{"compound": "orthorhombic Y₈Si", "space_group": "Cmcm", "method": "DFT-r2SCAN", "net magnetization [μ_B/atom]": 0.00}
{"compound": "monoclinic TaOI₂Br", "space_group": "Cm", "method": "r²SCAN+rVV10", "net magnetization [μ_B/atom]": 0.00}
{"compound": "cubic MoAl₃O₆", "space_group": "Ia3̄", "method": "r²SCAN+U", "net magnetization [μ_B/atom]": 0.00}
{"compound": "orthorhombic Al₃InO₆", "space_group": "Pbcn", "method": "DFT-r2SCAN", "net magnetization [μ_B/atom]": 0.00}
{"compound": "Sr7Al2Ti4V2As2O17", "space_group": "I4/mmm", "method": "DFT-r2SCAN", "net magnetization [μ_B/atom]": 0.00}
{"compound": "monoclinic Cu₂CSe₃", "space_group": "C2", "method": "r²SCAN+rVV10", "net magnetization [μ_B/atom]": 0.00}
{"compound": "monoclinic SnGd₂O₅", "space_group": "P2₁/c", "method": "r²SCAN+rVV10", "remark": "the magnetic order is undecided", "net magnetization [μ_B/atom]": 0.00}
{"compound": "monoclinic PtMn₂SrTe₆", "space_group": "C2/m", "method": "DFT-r2SCAN", "net magnetization [μ_B/atom]": 0.80}
{"compound": "tetragonal Sn₂GeO₆", "space_group": "P4₂/mnm", "method": "r²SCAN+rVV10", "net magnetization [μ_B/atom]": 0.00}
{"compound": "monoclinic FeLiP₂O₇", "space_group": "P2₁", "method": "r²SCAN+U", "net magnetization [μ_B/atom]": 0.00}
{"compound": "monoclinic Ge₃SiTe₅", "space_group": "Cm", "method": "r²SCAN+rVV10", "net magnetization [μ_B/atom]": 0.00}
{"compound": "rhombohedral VY₂Te₅", "space_group": "R3̄m", "method": "r²SCAN+rVV10", "remark": "the magnetic order is undecided", "net magnetization [μ_B/atom]": 0.19}
{"compound": "cubic pyrochlore Os₂Ca₂O₇", "method": "DFT-HSE06", "net magnetization [μ_B/atom]": 0.00}
{"compound": "orthorhombic Ga₂FeS₅", "space_group": "Pnma", "method": "r²SCAN+rVV10", "net magnetization [μ_B/atom]": 0.00}
{"compound": "BaCu3NbO5", "space_group": "P1", "method": "DFT-r2SCAN", "net magnetization [μ_B/atom]": 0.00}
{"compound": "cubic Co₁₀FeB₃", "space_group": "Fm3̄m", "method": "DFT-r2SCAN", "net magnetization [μ_B/atom]": 1.24}
{"compound": "orthorhombic MnP₂", "space_group": "Pnnm", "method": "DFT-r2SCAN", "net magnetization [μ_B/atom]": 0.00}
{"compound": "Ga5C4", "space_group": "C2", "method": "DFT-r2SCAN", "net magnetization [μ_B/atom]": 0.00}
{"compound": "monoclinic TiFe₂BaO₆", "space_group": "C2/m", "method": "r²SCAN+U", "net magnetization [μ_B/atom]": 0.00}
{"compound": "ZrTcO4", "space_group": "P2/c", "method": "DFT-r2SCAN", "net magnetization [μ_B/atom]": 0.00}
{"compound": "monoclinic WZnO₃", "space_group": "C2/m", "method": "r²SCAN+U", "remark": "the magnetic order is undecided", "net magnetization [μ_B/atom]": 0.00}
{"compound": "Li2Hg2O2(O2)", "space_group": "P-1", "method": "DFT-r2SCAN", "net magnetization [μ_B/atom]": 0.00}
{"compound": "hexagonal Ni₂La₂Te₅", "space_group": "P6₃/mmc", "method": "r²SCAN+rVV10", "net magnetization [μ_B/atom]": 0.06}
{"compound": "monoclinic GaAg₃I₄", "space_group": "P2", "method": "r²SCAN+rVV10", "net magnetization [μ_B/atom]": 0.00}